First-principles data

optB88-vdW//rev-vdW-DF2 gives the elementary step SiH4* → SiH3* + H* on CoSi(100) (Co/Si termination, CO precoverage 3.4 nm⁻²) (surface cell area 1.17 nm²) (remark: the same calculation in rev-vdW-DF2 missed its lab check on clean surfaces' barriers) an activation energy of the reverse reaction from the separately adsorbed products of 0.45 eV and a transition-state energy relative to the gas-phase reactant of -0.89 eV.

r2SCAN+rVV10//rev-vdW-DF2 predicts that the reaction CO* → C* + O* on Si-terminated tetragonal WSi2(112) precovered with 14.5 Si per nm² (surface cell area 1.24 nm²) (remark: the same calculation in rev-vdW-DF2 missed its lab check on clean surfaces' barriers; the surface itself rearranges; the layer rearranges into a lower form than its reference; an adsorbed state may be short-lived; the search may have missed a lower arrangement of the layer) has an activation energy of the reverse reaction from the separately adsorbed products of 2.80 eV.

r2SCAN+rVV10//rev-vdW-DF2 gives O2(ads) → 2 O(ads) on the Ru(10-15) surface with a preadsorbed dmbd coverage of 1.2 nm⁻² (1.69 nm² cell, dmbd: 2,3-dimethylbutadiene) (remark: the same calculation in rev-vdW-DF2 missed its lab check on clean surfaces' barriers) an activation energy of the reverse reaction from the separately adsorbed products of 3.99 eV.

RPBE//rev-vdW-DF2 gives the reaction CH3OH* → CH2OH* + H* on Mo(321) precovered with 3.6 N(CH3)2 per nm² (1.11 nm² cell) an activation energy of the reverse reaction from the separately adsorbed products of 0.94 eV, a transition-state energy relative to the gas-phase reactant of 1.63 eV and a transition-state destabilization relative to the clean surface, both energies referenced to the gas (positive = less stable) of 1.25 eV.

RPBE//rev-vdW-DF2 predicts that the reaction H2O2* → 2 OH* on Ir(111) precovered with 1.9 (EtCp) per nm² (surface cell area 1.61 nm²) has an activation energy of the reverse reaction from the separately adsorbed products of 2.19 eV.

RPBE//rev-vdW-DF2 gives SiH3* → SiH2* + H* on Si-terminated IrSi(011) (b < a < c) with 15.3 Si nm⁻² preadsorbed (surface cell area 1.57 nm²) (remark: the surface itself rearranges; the layer is metastable) an activation energy of the reverse reaction from the separately adsorbed products of 1.40 eV.